DFT results

Compound; Symmetry; Theory; Remark; Energy of mixing from MoS2 and MoTe2 in the R3m structure [meV/atom]
Mo4Te5S3; Cm, #8; vdW-DF-cx; doubtful: it includes the strain energy of another functional's geometry; 27.19